Calculated properties

When the aqueous cleavage of the Si-C bond of Si(OH)3-C≡CH (a cluster model of a low-k film, as made or after a plasma) by F⁻ (3 further explicit waters, etchant at 1 mol/L, associative path) is calculated with ωB97M-V/C-PCM//B3LYP-D4 (remark: this method missed its lab check), the Gibbs energy change ΔG for forming the prereaction complex from the separated reactants at 25 °C is 0.0 kJ mol⁻¹, the Gibbs free energy change at 25 °C from the separated reactants to transition state 1 (Si-F bond-forming step) is 25.8 kJ mol⁻¹, the G(first intermediate, adduct) − G(separated reactants) at 25 °C is 9.6 kJ mol⁻¹, the Gibbs energy of the second transition state relative to the separated reactants (Si-C breaks, 25 °C) is 45.0 kJ/mol, the ΔG(separated reactants → Int2) at 25 °C, with the bond cleaved and a new substituent on the central atom is 15.9 kJ mol⁻¹ and the Gibbs free energy of TS3 (2 H transfers) relative to the separated reactants at 25 °C is 23.8 kJ mol⁻¹.

We ran r2SCAN + Landauer transport on the Cl-decorated Σ9 (221)[1-10] symmetric tilt grain boundary in fcc Rh (substitutional solute on the Rh site, 1.15 atoms nm⁻²) (remark: this method missed its lab check on pure metals' clean boundaries; may not be converged) and found that its ΔRA relative to the clean boundary is 0.036 fΩ m², its area-specific resistance is 0.440 fΩ m², its R̄ is 49.8 % and its Landauer–Büttiker conductance per unit area is 1.133 ×10¹⁵ S/m².

We ran RPBE on r2SCAN geometries on Zn migration by the vacancy mechanism in HfN in Fm-3m (on Hf's site, paired with a vacancy of Hf) (remark: not checked against measurements) and found that its solute–vacancy binding energy (positive = attractive) is 0.10 eV.

When SiBr_ads + H_ads -> HBr_ads + Si_ads on t-MoSi2(112) (Si-terminated) is calculated with RPBE//rev-vdW-DF2 (remark: the surface itself rearranges), the E_TS − E_IS, with the reactants adsorbed separately as the initial state is 1.28 eV.

When an O atom (neighbours In at 2.04 Å (which has 5 O), In at 2.10 Å (5 O), In at 2.15 Å (6 O); 3.01 Å from the defect) at an O vacancy holding one H (charge 0; as H on metal; the missing O was bonded to 1 In and 2 Zn; nearest metals Zn at 1.3 Å, Zn at 2.1 Å, In at 2.1 Å, Ga at 3.1 Å and Zn at 3.7 Å) in underdense amorphous InGaZnO4 of density 5.53 g/cm³ is calculated with LAK on r2SCAN geometries (remark: a learned potential made the glass; it may ionize in a larger cell; this form is never the stable one in HSE06), the N_s↑ − N_s↓ in the atom's PAW sphere is 0.006 electrons and the p-electron spin moment of the atom within its PAW sphere is 0.074 electrons.

We ran B2GP-PLYP-D3(BJ)//ωB97X-D3(BJ) on the gas-phase dissociation SiH2(OMe) → SiH(OMe) + H (remark: not checked against measurements) and found that its energy required to break the bond at T = 0 K is 2.31 eV.

We ran r2SCAN+rVV10 on Al adatom on a free-standing 1T-PtS2 monolayer containing a single top-layer S vacancy (where the adatom comes to rest after approaching the upper face) and found that its atoms-in-molecules (AIM) charge on Al is 2.02 e, its local magnetic moment on the Al atom from Hirshfeld partitioning is 0.03 μB, its total spin magnetic moment is 1 μB and its minimum Al–Pt separation is 2.30 Å.

We ran r2SCAN+rVV10 on the etch step (*N)SiF3 + HF(g) → *NH + SiF4(g) (HF breaking the last Si-N back bond; once the site has reacted with 2 HF; the site also has a dative bond to *NH2) on Si3N4 (amorphous, surface NH2: 4.3 nm⁻², surface NH: 4.3 nm⁻²) (scission of the 1.73 Å bond at five-coordinate Si, initially bound to F (1.61, 1.61, 1.63 Å) and N (1.73, 2.15 Å), 1.16 nm² cell) (remark: its edge-sharing tetrahedra may be unusually reactive; one patch of a glass that a learned potential made; one site of one small amorphous model; the surface is metastable, as it has a lower form) and found that its position of the slab's highest occupied electronic level after the step and loss of any gaseous product (vacuum level set to zero) is -4.64 eV, its vacuum-referenced energy of the slab's lowest unoccupied state after reaction and desorption of any volatile product is -0.78 eV and its outward dipole difference per cell, μ_final − μ_initial, between the surfaces after and before the step, with any gaseous product desorbed is 0.18 e Å.

When one HF molecule in Si44N62H26 supercell representing amorphous SiN:H with 20 at% H (TS geometry at one supercell's bottleneck, ringed by 8 Si and 8 N atoms and centred 1.42 Å from the nearest atom of the empty host, with a closest H–N contact of 1.31 Å) is calculated with r2SCAN+rVV10 (remark: the glass is a bond-switching model; for the intact gas, which may also react with the glass; one of the path's saddles is unconfirmed, so the barrier may be too low), the harmonic vibrational frequency of the guest's highest mode with the glass atoms frozen is 1790 cm⁻¹, the harmonic vibrational frequency of the guest's 2nd highest mode with the glass atoms frozen is 1260 cm⁻¹, the harmonic wavenumber ν̃ of the 3rd highest guest mode in a rigid glass matrix is 1180 cm⁻¹, the harmonic wavenumber ν̃ of the 4th highest guest mode in a rigid glass matrix is 460 cm⁻¹ and the harmonic wavenumber ν̃ of the 5th highest guest mode in a rigid glass matrix is 200 cm⁻¹.

We ran r2SCAN+rVV10 on rev-vdW-DF2 geometries on an ordered monolayer of the thiol C6H5F9S (R-SH → RS* + H*, R = 1H,1H,2H,2H-perfluorohexyl, H* on a surface anion) on bare α-Al2O3(0001) slab (molecules packed at 3.41 per nm², 2 to a cell) (remark: this kind of calculation missed its lab check; such changes were mostly too negative) and found that its change in work function after coating, taken as the vacuum-level step with band bending neglected is 1.22 eV.

When Ge on Ta's site in amorphous TaN (mean over sites) is calculated with DFT-r2SCAN (remark: not checked against measurements; a learned potential made the glass; the glass settled further at some sites), the substitution energy relative to bulk Ge and bulk Ta is 2.93 eV.

When the gas-phase reaction SnH3(SMe) → SnH2 + MeSH is calculated with r2SCAN-D4//PBE0-D3(BJ) (remark: not checked against measurements), the ΔH‡ (298 K), one step is 152.0 kJ mol⁻¹.

We ran scalar-relativistic MP2 on an isolated pair of neutral Ne and Zr atoms (lowest electronic state found, relative to the separate atoms) (remark: not checked against measurements) and found that its interatomic potential at 0.3 Å is 3127.9 eV, its interatomic potential at 0.35 Å is 2130.2 eV, its interatomic potential at 0.4 Å is 1509.9 eV, its interatomic potential at 0.45 Å is 1107.2 eV, its interatomic potential at 0.5 Å is 830.3 eV and its interatomic potential at 0.6 Å is 472.1 eV.

We ran DD-RSH-CAM on a nitrogen interstitial defect in orthorhombic HfZrO4 in Cmmm and found that its d_min(N–O), q = +3 is 1.23 Å, its d_min(N–O), q = +2 is 1.34 Å, its d_min(N–O), q = +1 is 1.24 Å, its d_min(N–O), q = 0 is 1.34 Å, its d_min(N–O), q = -1 is 1.47 Å and its d_min(N–Hf), q = -3 is 2.13 Å.

When Ge on B's site beside an adatom of H in free-standing monolayer h-BN is calculated with DFT-HSE06 (remark: such sites, shapes and spins missed their lab check), the net Bader charge of Ge in the -1 charge state is 0.56 e, the shortest H–N bond length, charge state -1 is 1.01 Å and the net Bader charge of H in the -1 charge state is 0.44 e.

We ran ωB97M-V/SMD//B3LYP-D4 with no outer waters on [TeCl(OH)3(H2O)2] (solvent: water) (distorted octahedral, S = 0) and found that its Wiberg index for the tellurium–chlorine bond is 0.33, its lowest Te–OH WBI is 0.68, its maximum Te–OH Wiberg bond index is 0.73 and its Te–O(water) Wiberg bond order is 0.09.

When WO2Br2* dissociation to WOBr2* + O* at the (110) surface of tungsten is calculated with harmonic transition-state theory on optB88-vdW//rev-vdW-DF2 (remark: the same calculation in rev-vdW-DF2 missed its lab check on barriers; the barrier may be far too high, as the path may not begin at the reactant's lowest pose; no saddle, as the path falls straight to the products; further bonds break past the saddle), the log10(k_rev/s⁻¹) at 300 °C, per site at unit coverages is 6.7 and the log10 of the reaction probability per gas-surface collision at 300 °C is 0.0.

We ran DFT-r2SCAN on an In atom (neighbours O at 2.09, 2.11, 2.13, 2.17, 2.40 and 2.55 Å; nearest metal Zn at 2.80 Å; 4.37 Å from the defect) at an O vacancy (charge +1; the missing O was bonded to 1 In, 1 Ga and 1 Zn; nearest metals In at 2.2 Å, Ga at 2.5 Å, Zn at 2.6 Å, Zn at 2.7 Å and In at 3.4 Å) in amorphous oxide with a metal composition of In:Ga:Zn = 3:2:1 (remark: not checked against measurements; a learned potential made the glass; it may ionize in a larger cell; this method's Ga and In couplings were 30 to 70% too small in two measured radicals; the isotropic part lacks core polarization; this form is never the stable one in HSE06) and found that its ¹¹⁵In isotropic hyperfine coupling constant is 298 MHz, its smallest-magnitude eigenvalue of the In-115 hyperfine matrix is 297 MHz, its second-strongest principal hyperfine coupling to the indium-115 nucleus is 297 MHz and its largest-magnitude principal value of the ¹¹⁵In hyperfine tensor is 298 MHz.

We ran LC-ωPBE-D3(BJ)/SMD//B3LYP-D4 on the splitting in aqueous solution, by the F⁻ anion with the NH4⁺ cation, of the Si–N bond in the Si(NH2)2(OH)-NHSiH3 cluster used to model silicon nitride (with 3 extra water molecules treated explicitly, 1 mol L⁻¹ preassembled etchant, via an associative pathway) (remark: this method missed its lab check) and found that its Gibbs energy change ΔG for forming the prereaction complex from the separated reactants at 25 °C is 12.7 kJ mol⁻¹, its Gibbs free energy change at 25 °C from the separated reactants to transition state 1 (Si-F bond-forming step) is 46.3 kJ mol⁻¹, its G(first intermediate, adduct) − G(separated reactants) at 25 °C is 33.9 kJ mol⁻¹, its ΔG of the second intermediate vs. separated reactants (adduct, 25 °C) is -12.6 kJ mol⁻¹, its ΔG(separated reactants → adduct IM3) at 25 °C is 9.4 kJ mol⁻¹ and its TS4 Gibbs energy ΔG referenced to the separate reactants at 25 °C (transfer of hydrogen) is 36.6 kJ mol⁻¹.

We ran transition-state theory with Eckart tunneling on PBE0-D3(BJ)//ωB97X-D3(BJ) on the gas-phase reaction Hf(CH3O)(MeCp)2(CH3) + Si(NH2)4 → Hf(MeCp)2(CH3)(NH2) + Si(NH2)3(OCH3) (second reactant: a molecular model of an amino group; surface modeled: silicon nitride) (remark: not checked against measurements) and found that its decadic logarithm of the reaction rate constant in cm³ per molecule per second at 100 °C in the high-pressure limit is -23.0, its decadic logarithm of the reaction rate constant in cm³ per molecule per second at 200 °C in the high-pressure limit is -21.6, its decadic logarithm of the reaction rate constant in cm³ per molecule per second at 300 °C in the high-pressure limit is -20.8 and its decadic logarithm of the reaction rate constant in cm³ per molecule per second at 400 °C in the high-pressure limit is -20.1.

When SiH3I adsorbed on Si-terminated ZrSi2(021) (axes c < a < b) is calculated with r2SCAN+rVV10//rev-vdW-DF2 (remark: the same calculation in rev-vdW-DF2 missed its lab check), the E_ads (negative if bound) is -0.57 eV and the ΔE_form with SiH4, HI and H2 gases as the energy reference is -1.26 eV.

We ran DFT-HSE06 on interstitial Cu in monoclinic HfO2 in P21/c (net spin 1 μB at charge +2 and 0 μB at charge +1) (remark: the host also self-traps holes; such energies were too low in their lab check) and found that its vertical luminescence energy for valence-band hole capture, initial defect charge +1 is 0.53 eV and its vertical absorption energy for exciting a valence band electron to the defect at charge +2 is 3.91 eV.

We ran PBE0-D3(BJ)//ωB97X-D3(BJ) on the gas-phase dissociative ionization e⁻ + Hf(OMe)4(CO) → Hf(OMe)3(CO) + OCH3⁺ (rearranged) + 2 e⁻ (remark: not checked against measurements) and found that its thermochemical onset at 0 K is 11.46 eV.

We ran harmonic transition-state theory on r2SCAN+rVV10//rev-vdW-DF2 on CH2C(CH)O* dissociation to CH2C(C)O* + H* at the (111) surface of platinum (remark: the same calculation in rev-vdW-DF2 missed its lab check on barriers) and found that its log10 of the rate constant of the forward reaction in s⁻¹ at 200 °C is 10.0, its log10 of the rate constant of the forward reaction in s⁻¹ at 300 °C is 10.5, its log10 of the rate constant of the forward reaction in s⁻¹ at 400 °C is 11.0 and its log10(k_rev/s⁻¹) at 300 °C, per site at unit coverages is 7.7.